First-principles data

According to rev-vdW-DF2//r²SCAN+rVV10, (cyclopentadienyl)tris(dimethylamido)hafnium adsorbed on a full inhibitor layer of (dimethylamino)dimethyl(octyl)silane (bound by SiMe2(nOct)(NMe2) → SiC11H26N* + CH3*; 1.3 per nm²) on clean W(110) (A = 1.48 nm² per cell) (remark: not checked against measurements) has a non-dissociative adsorption energy (negative if bound) of -0.83 eV. According to transition-state theory on r²SCAN+rVV10, the reaction RuO4 → RuO3* + O* at a full inhibitor layer of butanoic acid (bound by nPrCOOH → C4H7O2* + ½ H2; 6.3 per nm²), less one molecule per cell, on clean Ru(0001) (cell footprint 1.57 nm², gas pressure set to 10 Pa) (remark: not checked against measurements; from a constrained structure, not a true saddle; the adsorbed precursor is ionized, so this holds only at about one per cell; the inhibitors move aside, over an unknown barrier; the rate leaves out the wait in a deeper state, so may be far too fast; the top may be a constrained point on the way into the layer; with estimated vibrations) has a common logarithm of the net per-site reaction rate in s⁻¹ at 150 °C, competition from other reactions ignored of 4.1, a common logarithm of the net per-site reaction rate in s⁻¹ at 250 °C, competition from other reactions ignored of 3.8 and a common logarithm of the net per-site reaction rate in s⁻¹ at 350 °C, competition from other reactions ignored of 3.4.